Simulation summary

Calculations on H at an interstitial site in amorphous In-Y oxide (In:Y = 5:1 at. ratio) with r²SCAN (remark: a learned potential made the glass; not checked against measurements; in r2SCAN it would probably ionise first at some sites) yield a standard deviation over sites of the lowest single-hop barrier (charge -1, H moves among the metals) of 0.33 eV.

With PBEsol on HSE06 geometries, we obtain for the oxygen vacancy next to lanthanum on the zirconium site in baddeleyite (zirconium oxide) (charge +2, spin 1/2, on the O site with 3 Zr at a mean 2.09 Å, about C1 symmetry, nucleus: O with 2 Zr at 1.98 to 2.19 Å and 1 La at 2.40 Å, 2.43 Å from the atom with the most spin) an isotropic ¹⁷O hyperfine coupling a of -21.6 MHz, an axial ¹⁷O hyperfine coupling b (A∥ = a + 2b) of -34.1 MHz, a quadrupole coupling eQVzz/h of ¹⁷O of -3.52 MHz and a net spin on the atom (in its Voronoi cell) of 0.225 electrons.

Calculations on a Cl atom (bonded to Si) of intact adsorbed SiMeCl3 on clean Rh(111) surface (coverage 1.01 × 10¹⁴ cm⁻²) with r2SCAN ΔSCF on r2SCAN+rVV10 geometries (remark: not checked against measurements; at best metastable, as a reacted form is lower; the hole is probably overscreened in this small cell; a charge-transfer final state, so the main line may lie higher) yield a core-level Cl 2p3/2 binding-energy shift (relative to Cl bonded to Si in gaseous SiMeCl3, after adding the adsorbate-free surface's work function) of -0.54 eV and a final-state (screening) part of the Cl 2p3/2 shift (relative to Cl bonded to Si in gaseous SiMeCl3, after adding the adsorbate-free surface's work function) of -1.66 eV.

With GGA-PBEsol, we obtain for the band of the bend of CH bonded to two C and O (mixed with the umbrella of CH3 bonded to C; 2 modes per cell) at the reacting site after the step O-SiMe3* + AlMe2(OiPr) → O-AlMe(OiPr)* + SiMe4 (earlier: SiMe3(NMe2) binds at O-H and loses NMe2 as HNMe2) on α-cristobalite SiO2(101) with 4.9 single silanols per nm² (1.6 nm² cell) (remark: not checked against measurements; the product may have lower forms) an infrared intensity (per cell, field normal to the surface) of 7.0 km/mol.

With r²SCAN, we obtain for an O atom (of a hydroxyl; neighbours Ga at 1.92 Å (which has 4 O), In at 2.17 Å (6 O), In at 2.46 Å (6 O); H at 0.998 Å; 1.0 Å from the defect) at interstitial H (charge +1; as a hydroxyl; nearest metals Ga at 2.5 Å, In at 2.6 Å, Ga at 2.6 Å, In at 2.7 Å and In at 2.8 Å) in amorphous 3:2:1 indium-gallium-zinc oxide (remark: such values missed their lab check; a learned potential made the glass) a quadrupole coupling C_Q of ¹⁷O of -4.39 MHz and a field-gradient asymmetry η of 0.45.

With B3LYP-D4/C-PCM, we obtain for the second intermediate in the aqueous cleavage of the Si-C bond of Si(OH)2F-CH2SiH3 (a cluster model of SiC or SiCO) by two HF (3 further explicit waters, etchant at 1 mol/L, its parts already together, associative path; at this point: adduct) a Si-C distance (bond to the leaving group) of 1.899 Å.

With r²SCAN, we obtain for nickel on the aluminum site in rhombohedral perovskite lanthanum aluminum oxide (remark: this charge state isn't settled) a distance from the Ni atom to its nearest neighbour, O (charge +1) of 1.88 Å, a displacement of the Ni atom from the lattice site (charge +1) of 0.00 Å, a distance from the Ni atom to its nearest neighbour, O (charge 0) of 1.90 Å, a displacement of the Ni atom from the lattice site (charge 0) of 0.00 Å, a distance from the Ni atom to its nearest neighbour, O (charge -1) of 2.00 Å and a displacement of the Ni atom from the lattice site (charge -1) of 0.00 Å.

With r2SCAN with a full core hole, we obtain for the mean spectrum of 8 random O atoms in amorphous In-Ga-Zn oxide (In:Ga:Zn = 2:3:1) (defect-free, quenched sample 1, 1 eV broadening, energy scale calibrated to ZnO's measured peak) (remark: such values missed their lab check; a learned potential made the glass) an onset of the O K-edge absorption (where the cross-section reaches 0.25 Mb) of 532.18 eV, a centroid of the O K-edge absorption (over 528 to 548 eV) of 538.63 eV and a peak energy of the O K-edge absorption (the only peak) of 534.8 eV.

Calculations on the HF-mediated oxidation of the Si-H linkage of cluster SiH2(GeH3)-H (SiGe model) by H2O2 in H2O (microsolvated by 3 additional waters, 1 M etchant with its components preassociated, oxidation via a stepwise route) with r2SCAN-D4/SMD//B3LYP-D4 (remark: this method missed its lab check; the change with temperature is unreliable) yield a log10 of the Eyring rate per bond in s⁻¹ (80 °C, 1 mol/L of preassociated etchant) of -3.3.

Calculations on SiHCl3* → SiCl3* + H* on the Si-terminated CoSi2(111) surface with 1.3 iPr-amd/nm² preadsorbed (1.49 nm² cell, iPr-amd: N,N'-diisopropylacetamidinate) with rev-vdW-DF2 (remark: this method missed its lab check on clean surfaces' barriers) yield an activation barrier from the adsorbed reactant of 0.81 eV and an energy of the transition state relative to the gas-phase reactant of 0.39 eV.

Calculations on CH2 adsorbed on Mo(110) with a precoverage of 1.7 C6H6 nm⁻² (supercell area of 1.75 nm²) with rev-vdW-DF2 (remark: this method missed its lab check on clean surfaces; the clean surface's cell may differ in width) yield a change in adsorption energy from the clean surface (positive if weaker) of -0.04 eV.

With HSE, we obtain for Cr on Si's site in zinc-blende SiGe [F-43m] (an ordered alloy, charge 0, spin 1, about Td symmetry, nucleus: Ge with 4 Si at 2.40 Å, 6.05 Å from the atom with the most spin, mean of 12 alike) (remark: may be spin-contaminated) a net spin on the atom (in its Voronoi cell) of -0.019 electrons, a net s spin on the atom (in its PAW sphere) of -0.001 electrons, a net p spin on the atom (in its PAW sphere) of -0.011 electrons and a net d spin on the atom (in its PAW sphere) of -0.001 electrons.

Calculations on an O atom (bonded to 4 Hf at 2.08 to 2.42 Å; 2.1 Å from the defect's centre; 5.3 Å into the monoclinic HfO2 from the interface) at an O vacancy (charge +2; 5.9 Å into the monoclinic HfO2 from the interface) in a stack of m-phase HfO2(001) on an amorphous SiO2 layer with r2SCAN ΔSCF on HSE06 geometries (remark: atoms' shifts narrowly missed their lab check; one small model of the interface) yield a core-level O 1s binding-energy shift (relative to the same atom without the defect) of 0.88 eV.

Calculations on the band of the rock of CH3 bonded to Si (mixed with the antisymmetric Si-C stretch of CH3 bonded to Si; the 2nd highest in wavenumber of 3 such; 2 modes per cell) at the reacting site after the step N-H* + SiMe3(NMe2) → N-SiMe3* + HNMe2 on aminated monoclinic HfO2(001) with 3.8 bridging NH2 and 3.8 bridging OH per nm² (1.1 nm² surface cell) with r2SCAN+rVV10 (remark: such values missed their lab check in r2SCAN+rVV10; the product may have lower forms) yield a harmonic wavenumber of the band's lowest mode of 751 cm-1 and a harmonic wavenumber of the band's highest mode of 759 cm-1.

Calculations on the protolytic elimination of HCl from SiHCl2I + HI to form SiHClI2 in the gas phase with PW6B95-D3(BJ)//ωB97X-D3(BJ) yield a reaction enthalpy at 298 K of 14.7 kJ/mol.

With LAK on r2SCAN geometries, we obtain for an O atom (of a hydroxyl; neighbours Zn at 1.96 Å (which has 4 O), Zn at 2.18 Å (5 O), In at 2.28 Å (6 O); H at 1.000 Å; 1.0 Å from the defect) at interstitial H (charge -1; as a hydroxyl; nearest metals Zn at 2.5 Å, Zn at 2.7 Å, In at 2.8 Å, Zn at 2.8 Å and In at 3.1 Å) in amorphous In-Zn oxide (In:Zn = 1:2) (remark: such values missed their lab check; a learned potential made the glass; it may ionize in a larger cell; metals trap two of the electrons, and in HSE06 such forms are almost never as stable as charge +1; includes a lasting rearrangement of the glass) a quadrupole coupling C_Q of ¹⁷O of -4.31 MHz and a field-gradient asymmetry η of 0.52.

With TASK, we obtain for N replacing O near the interface of SiO2 on the polar GaN surfaces (1.3 Å deep in a-SiO2 on Ga-face GaN (0001), interface 1, 1 Ga + 1 Si neighbours) (remark: one site in one model; the same calculation in HSE06 missed its lab check) a transition level above valence band of GaN (0/-1) of 1.33 eV.

Calculations on wz-ZnO:Li,Al with 8.33% Li and 8.33% Al as percentages of all cation sites (cell relaxed to zero stress, single Zn40Li4Al4O48 SQS, lowest-energy polarization inversion path found with no imposed uniformity, 48 f.u.) with HSE06 on r2SCAN+rVV10 geometries (remark: not checked against measurements) yield a switching barrier of 38.2 meV per formula unit.

Calculations on untwisted (0°) bilayer GaSe under in-plane interlayer translation from AbbA BccB to AbbA CaaC (anion sites in capitals, lowest plane first, at a biaxial strain of -2%) with HSE06-D3(BJ) on r2SCAN+rVV10 geometries (remark: not checked against measurements) yield a change in the electrostatic potential step (vacuum above minus below) of 31.3 mV and a switchable 2D polarization (half the magnitude of the change in the vertical dipole per area) of 0.139 pC/m.

With optB88-vdW//rev-vdW-DF2, we obtain for the dissociation of adsorbed SiH3SiHSiH3 to adsorbed SiH3SiH and SiH3 on Si-terminated TiSi(210) (lattice constants b < c < a) (remark: the same calculation in rev-vdW-DF2 missed its lab check; an adsorbate has partly split) an activation barrier from the adsorbed reactant of 0.50 eV.

With PBE0-D3(BJ)//ωB97X-D3(BJ), we obtain for the gas-phase abstraction Ta(CH3)3Cl2 + OH → Ta(CH2)(CH3)2Cl2 + H2O (remark: the same calculation in ωB97M-V missed its lab check on activation energies) an activation enthalpy at 298 K (from separated reactants, doublet path) of -39.4 kJ/mol.

With HSE, we obtain for an In dangling bond (backed by two As and two O) near the Al2O3/In-terminated InAs(001) interface (1.0 Å into the InAs from interface 1, the upper cation-terminated (001) face of InAs against Al2O3, total charge +1, reaction: In-H + H in a bond of the channel → bare In + H2) (remark: one path at one site in one model; the bonds that change differ from those named; not checked against measurements) a forward barrier of 0.66 eV, a reverse barrier of 1.64 eV and a reaction energy (final less initial state) of -0.97 eV.

Calculations on an individual Bi atom on the (100) surface of Ir with transition-state theory on PBEsol with r2SCAN+rVV10's prefactor (remark: the same calculation in r2SCAN+rVV10 missed its lab check on barriers) yield a rate per path of hopping in the easiest direction (25 °C) of 8.3e-05 s⁻¹, a rate per path of hopping in the easiest direction (100 °C) of 0.16 s⁻¹, a rate per path of hopping in the easiest direction (250 °C) of 880 s⁻¹ and a rate per path of hopping in the easiest direction (400 °C) of 100000 s⁻¹.

With r2SCAN+rVV10, we obtain for the etch step (*N)2(*NH)Si(OH) + H2O(g) + NH3(g) → (*N)2Si(OH)2···*NH2 + NH3(g) (H2O adding across the Si-N back bond (to *NH), with NH3 as the proton's relay) on β-Si3N4(0001) with a mixed termination of 6.0 NH2 nm⁻² and 6.0 NH nm⁻² (cell area 1.50 nm²) a zero-point correction to the co-adsorption energy of both molecules before reaction of 0.16 eV and a zero-point correction to the reaction energy (from the separated reactants to the separated products) of 0.15 eV.